Within LAK on r2SCAN geometries, an O atom (bonded to 3 In at 2.04 to 2.16 Å) in indium gallium oxide (amorphous, 1 In per 2 Ga) (quenched structure 4, no defects) (remark: such values missed their lab check; a learned potential made the glass) is found to have a quadrupole coupling C_Q of ¹⁷O of 4.57 MHz.

Within PBEsol on HSE06 geometries, Si replacing Hf paired with N replacing O in o-HfO2 (Pca2_1) (charge 0, spin 1/2, on the O site with 3 Hf at a mean 2.10 Å, about C1 symmetry, nucleus: Hf with 6 O at 2.10 to 2.22 Å and 1 N at 2.24 Å, 2.24 Å from the atom with the most spin) (remark: this charge is never the stable one; the electron may be partly the host's own) is found to have a net spin on the atom (in its Voronoi cell) of -0.001 electrons.

Within r2SCAN ΔSCF on r2SCAN+rVV10 geometries, a C atom (bonded to 3 H and C; one of 4 alike) of intact adsorbed Si(OEt)4 on clean (100) surface of MgO (areal coverage of 0.71 per square nanometer) (remark: its lab check passed, but had no case like this) is found to have a core-level C 1s binding energy (from the vacuum level of the adsorbate-free surface, calibrated to one measured line) of 289.66 eV.

An O atom (bonded to 1 H at 0.97 Å and 3 Hf at 2.10 to 2.67 Å; bonded to the added H; 2.7 Å into the amorphous HfO2 from the interface) at interstitial H (charge +1; 1.7 Å into the amorphous HfO2 from the interface) in a stack of a-HfO2 on monolayer WSe2 was studied in HSE06 ΔSCF on HSE06+D3(BJ) geometries (remark: atoms' shifts narrowly missed their lab check; one small model of the interface; includes a wider rearrangement of the stack), where its core-level O 1s binding-energy shift (relative to the same atom without the defect) equals 2.07 eV.

the aqueous oxidation of the Si-Si bond of Si(OH)3-SiH2PH2 (a cluster model of phosphorus-doped silicon) by H2O2 (explicit solvation by 3 extra H2O, etchant conc. 1 M, nonconcerted oxidation, alternate mechanism to the lowest found) was studied in PBE0-D3(BJ)/SMD//B3LYP-D4 (remark: this method missed its lab check), where its Gibbs energy barrier at 25 °C (largest rise from the reactants or any minimum reached first) equals 88.4 kJ/mol.

a Mo(PF3)6 surface species on tetragonal MoSi2(110) with Mo and Si in the outermost layer was studied in RPBE//rev-vdW-DF2 (remark: the same calculation in rev-vdW-DF2 missed its lab check), where its adsorption energy (negative if bound) equals 0.43 eV and its formation energy (against Mo(s), HF(g), PH3(g) and H2(g)) equals -7.50 eV.

Within r2SCAN+rVV10, a shorted capacitor of polar (Pca21) Hf0.5Zr0.5O2 (001) between N-ended TiN(111) electrodes (10 cation planes thick, ordered alloy, rock-salt TiN strained to fit the film, abrupt single-domain model, polarization counted from cubic fluorite, at the interface that the polarization points toward) (remark: not checked against measurements; an electrode reconstructed; the film reconstructed here) is found to have an areal density of contacts from the film's Hf to the electrode's Ti of 11.4 per nm², a shortest length of contacts from the film's Hf to the electrode's Ti of 3.24 Å and a mean length of contacts from the film's Hf to the electrode's Ti of 3.55 Å.

Within DFT-PBEsol, amorphous Ru72Ta18C10 (melt-quenched) (remark: a learned potential made the glass) is found to have a density of states at the Fermi level of 0.81 states/(eV atom).

Fd-3m diamond containing 1.4×10²¹ cm⁻³ of substitutional Al (0.781% of all C sites) (neutral dopants in a periodic supercell, undoped r2SCAN lattice parameters, without SOC) was studied in HSE06 on r2SCAN geometries (remark: not checked against measurements; its carriers are neither clearly free nor bound; the valence band edge is ill-defined), where its calculated mean energy of the minority-spin impurity band in the gap (above the valence band edge) equals 0.54 eV, its calculated bottom of the minority-spin impurity band in the gap (above the valence band edge) equals 0.41 eV, its calculated top of the minority-spin impurity band in the gap (above the valence band edge) equals 0.75 eV, its filling of the minority-spin impurity band in the gap equals 56 %, its share on Al of the minority-spin impurity band in the gap equals 14 % and its share on Al's neighbors of the minority-spin impurity band in the gap equals 34 %.

Within r2SCAN+rVV10, the band of the O-H stretch of OH bonded to Ge (one mode per cell) at the reacting site before the step Ge-O-H* + HfCl4 → Ge-O-HfCl3* + HCl (earlier: GeCl4 binds at O-H and loses Cl as HCl, then H2O replaces the grafted group's Cl with OH, releasing HCl (three times)) on α-cristobalite SiO2(101) surface with 4.9 single silanol groups per nm² (1.6 nm² surface cell) (remark: not checked against measurements) is found to have an infrared intensity (per cell, field normal to the surface) of 62 km/mol.

Ta dissolved in MoC (P-6m2) (Δμ_i ≤ 0 and vacancy E_f ≥ 0 as the only bounds on the rich limits, no limits from other compounds) was studied in RPBE on r2SCAN geometries (remark: the same calculation in r2SCAN missed its lab check), where its equilibrium activation energy of diffusion by Mo vacancies, from its most stable site (Mo-rich) equals 8.34 eV and its equilibrium activation energy of diffusion by Mo vacancies, from its most stable site (C-rich) equals 7.98 eV.

An interstitial F atom paired with Li replacing Zn in InGaZnO4 (P2/m) (Ga and Zn ordered in rows, charge -1, spin 1/2, about C1 symmetry, nucleus: Li with 1 F at 1.80 Å and 3 O at 1.96 to 2.00 Å, part of the defect, 2.68 Å from the atom with the most spin) was studied in PBEsol on HSE06 geometries, where its isotropic ⁷Li hyperfine coupling a equals -0.65 MHz, its axial ⁷Li hyperfine coupling b (A∥ = a + 2b) equals 0.98 MHz, its quadrupole coupling eQVzz/h of ⁷Li equals -0.18 MHz and its net spin on the atom (in its Voronoi cell) equals -0.001 electrons.

Within harmonic transition-state theory on optB88-vdW//rev-vdW-DF2, the reaction H2* + F* → HF* + H* on Si-terminated ZrSi2(021) (axes c < a < b) (remark: the same calculation in rev-vdW-DF2 missed its lab check on barriers) is found to have a log10 of the forward rate constant in s⁻¹ (200 °C, per site at unit coverages) of 1.0, a log10 of the forward rate constant in s⁻¹ (300 °C, per site at unit coverages) of 3.1, a log10 of the forward rate constant in s⁻¹ (400 °C, per site at unit coverages) of 4.5 and a log10 of the backward rate constant in s⁻¹ (300 °C, per site at unit coverages) of 8.6.

Within rev-vdW-DF2, gaseous CuC3F5O2, the monomer of Cu4(C3F5O2)4 (C3F5O2 has SMILES O=C([O-])C(F)(F)C(F)(F)F) (from the crystal structure (P-1, Z = 2, primitive cell), disordered in reality, modelled as ordered) (remark: the crystal's bond lengths may be wrong, to judge by measurements) is found to have a lowest harmonic wavenumber of 14 cm-1.

The reaction CH3* + H* → CH4(g) (recombinative desorption) at neighbouring atoms of two dimers in one row (Ge-CH3 and Sn-H) on Ge(001)-(2×1) with no spectator adsorbates around the reaction site (2.56 nm² supercell) was studied in rev-vdW-DF2//r2SCAN+rVV10 (remark: r2SCAN+rVV10 missed its lab check on barriers), where its activation barrier equals 2.10 eV and its reverse barrier (from the adsorbed products) equals 2.10 eV.

The reaction Nb-O + CH3OH → Nb-OCH3 + H-O of one molecule with one Nb-O bond in a-Nb2O5 (one representative bond, d(Nb–O) = 2.15 Å, forming ∠Nb–O–Nb = 118° and 131°, attacked Nb bound to 6 O, leaving O to 3 Nb) was studied in PBE0-D3(BJ) on r2SCAN+rVV10 geometries (remark: not checked against measurements; a learned potential made the glass; other bonds change too; the search is unsure in glasses with a metal), where its energy of the molecule beside the bond before it reacts (relative to the free gas and the empty glass) equals 0.40 eV.

SiH4(a) → SiH3(a) + H(a) on Si-terminated NbSi2(10-12) predosed to a coverage of 16.3 F atoms/nm² (supercell area of 1.53 nm²) was studied in optB88-vdW//rev-vdW-DF2 (remark: the same calculation in rev-vdW-DF2 missed its lab check on clean surfaces' barriers; the surface itself rearranges; it may split as it lands; the layer has a lower arrangement that the search missed; the layer rearranges into a higher form than its reference, and a lower one may exist; may include a further rebuilding of the surface), where its activation barrier from the adsorbed reactant equals 1.68 eV.

Within PBEsol on rescaled r2SCAN geometries, an unsupported (0001) film with a thickness of 0.22 nm, made of TaSi2 (P6_222) (1 monolayer) (remark: this method missed its lab check on elements' work functions; the relaxation wasn't fully converged) is found to have a work function of 4.88 eV.

MoO2I2* → MoO2I* + I* on Mo(321) already carrying 16.2 × 10¹⁴ B adatoms/cm² (supercell area of 1.11 nm²) was studied in r2SCAN+rVV10//rev-vdW-DF2 (remark: the same calculation in rev-vdW-DF2 missed its lab check on clean surfaces' barriers; the search may have missed a lower arrangement of the layer; no saddle was found on the path), where its energy of the proposed path's top relative to the gas-phase reactant equals -3.69 eV and its energy of the proposed path's top less that on the clean surface, both relative to the gas equals 3.95 eV.

La replacing Zr paired with Ga replacing Hf in HfZrO4 (Pc) (polar orthorhombic phase, Hf and Zr in alternate (001) planes, charge -1, spin 1/2, about C1 symmetry, nucleus: O with 2 Zr at 2.04 to 2.17 Å and 1 Hf at 2.13 Å, 2.58 Å from the atom with the most spin) was studied in DFT-HSE06 (remark: this charge is never the stable one), where its net p spin on the atom (in its PAW sphere) equals 0.034 electrons.

the aqueous cleavage of the Ge-O bond of Ge(OH)3-OGe(OH)3 (a cluster model of GeO2) by F⁻ (no further explicit waters, etchant at 1 mol/L, associative path) was studied in PBE0-D3(BJ)/SMD//B3LYP-D4 (remark: this method missed its lab check; the vibrations don't confirm a saddle; with so few waters the barrier may be far off), where its Gibbs energy barrier at 25 °C (largest rise from the reactants or any minimum reached first) equals 54.6 kJ/mol and its log10 of the Eyring rate per bond in s⁻¹ (25 °C, 1 mol/L of etchant) equals 3.2.

Within harmonic transition-state theory on optB88-vdW//rev-vdW-DF2, the dissociation of adsorbed SiH3SiH2SiH2 into adsorbed SiH2SiH2 and SiH3 on Ni/Si-terminated NiSi(010) (lattice parameters b < a < c) (remark: the same calculation in rev-vdW-DF2 missed its lab check on barriers; an adsorbate has partly split) is found to have a log10 of the forward rate constant in s⁻¹ (200 °C) of 7.5, a log10 of the forward rate constant in s⁻¹ (300 °C) of 8.4 and a log10 of the forward rate constant in s⁻¹ (400 °C) of 9.1.

A substitutional Ag impurity in C (Fd-3m) (charge +1, spin 1, about C3v symmetry, nucleus: C with 3 C at 1.48 to 1.51 Å and 1 Ag at 1.89 Å, with the most spin, mean of 3 alike) was studied in PBEsol on HSE06 geometries, where its isotropic ¹³C hyperfine coupling a equals 14.4 MHz, its axial ¹³C hyperfine coupling b (A∥ = a + 2b) equals 20.8 MHz and its net spin on the atom (in its Voronoi cell) equals 0.337 electrons.

An O atom (neighbours Zn at 1.96 Å (which has 4 O), Zn at 2.00 Å (4 O), In at 2.14 Å (5 O), In at 2.35 Å (6 O)) in a-InGaZnO (In:Ga:Zn = 5:1:6) (melt-quench model no. 5, without defects, 1 eV smearing, energy calibration from the experimental ZnO peak position) was studied in LAK with a full core hole on r2SCAN geometries (remark: not checked against measurements; a learned potential made the glass), where its peak cross-section of the O K-edge absorption (1st of 2 peaks) equals 0.96 Mb and its peak cross-section of the O K-edge absorption (2nd of 2 peaks) equals 0.93 Mb.

The reaction NH3(g) → N(surface) + 3/2 H2(g) on initially unpassivated iridium (100) surface with nitrogen adsorbed to an areal density of 10.2 atoms/nm² (1.18 nm² supercell) was studied in rev-vdW-DF2//r2SCAN+rVV10 (remark: r2SCAN+rVV10 missed its lab check; a rebuilt layer, which a real surface needn't reach), where its mean reaction energy (from zero up to this coverage) equals 0.96 eV.

Within r2SCAN+rVV10, the van der Waals bilayer of monolayer GaSe-type InS on polar monolayer α-In2Se3-type Ga2Se3 (polarization away from InS (GaSe prototype), InS on the sixfold surface of the polar layer, 1×1 on 1×1 supercells, polar layer strained to fit) (remark: not checked against measurements) is found to have an interlayer binding energy of 15.73 meV/Å², an interlayer spacing between the facing atomic planes of 3.070 Å, an electrostatic potential step (vacuum above minus below) of -1.188 V and an electron transfer from the polar layer to GaSe-type InS of -0.44 ×10¹² cm⁻².

Within DFT-r2SCAN, Al-substituted InSb (F-43m, 3.12% Al occupancy on the In site, 4.5×10²⁰ cm⁻³) (ordered neutral dopants, r2SCAN+rVV10 lattice parameters of the pristine host, spin-orbit coupling neglected) (remark: the same calculation in HSE06 missed its lab check) is found to have a calculated change in the band gap on doping (between the host-like band edges) of 0.024 eV.

Within r2SCAN ΔSCF on HSE06 geometries, a Ga atom (bonded to 1 H at 1.83 Å and 4 N at 1.97 to 2.03 Å; bonded to the added H; 1.6 Å into the GaN from the interface at the N face (000-1) of GaN) at interstitial H (charge -1; 2.3 Å into the GaN from the interface at the N face (000-1) of GaN) in a stack of pseudomorphic Al0.25Ga0.75N/GaN(0001) (remark: atoms' shifts narrowly missed their lab check; one small model of the interface; the alloy is an ordered stand-in) is found to have a core-level Ga 2p binding-energy shift (relative to the same atom without the defect) of -0.71 eV.

Within RPBE//r2SCAN+rVV10, the reaction Zr* + 4 F* + 3 HBr(g) → ZrFBr3(g) + 3 HF(g) at the added Zr atom (originally bonded to 6 F) on β-ZrF4(100) + 1 ZrF4 unit (1.54 nm² supercell) (remark: r2SCAN+rVV10 missed its lab check on which materials etch) is found to have an overall reaction energy per atom removed of 0.50 eV.

Within DFT-r2SCAN, diffusion of interstitial K in Cu2O (Pn-3m) (path: the lowest for long-range travel, charge +1) (remark: a rival form or path lies close; not checked against measurements) is found to have a migration volume (positive if pressure raises the barrier) of -12.0 Å³, a slope of the migration barrier with tensile biaxial strain in the (001) plane (minimum over orientations) of -50 meV/%, a slope of the migration barrier with tensile biaxial strain in the (001) plane (maximum over orientations) of 61 meV/%, a slope of the migration barrier with tensile strain under uniaxial stress along [110] (minimum over orientations) of -71 meV/% and a slope of the migration barrier with tensile strain under uniaxial stress along [110] (maximum over orientations) of 50 meV/%.

Within HISS, self-trapped holes (a peroxide at charge +2) in amorphous In-Ga-Zn oxide (In:Ga:Zn = 2:1:2) (on atoms within a few Å of an O site at the valence band maximum, originally bonded to Zn at 1.91 Å, Zn at 1.95 Å, In at 2.04 Å and Zn at 2.22 Å) (remark: a learned potential made the glass; not checked against measurements, and a related check on crystals missed; a single hole may be bound too weakly; one site in one model) is found to have a transition level above valence band (+2/+1) of 1.37 eV.

The band of the antisymmetric Si-C stretch of CH3 bonded to Si (mixed with the rock of CH3 bonded to Si; the lower in wavenumber of 2 such; one mode per cell) at the reacting site after the step SiMe2(NMe2)2 → SiMe2(NMe2)* + NMe2* on bare α-Al2O3(0001) (1.4 nm² cell) was studied in r2SCAN+rVV10 (remark: not checked against measurements; other bonds also changed, which the equation doesn't show; the product may have lower forms), where its infrared intensity (per cell, field normal to the surface) equals 1.0 km/mol.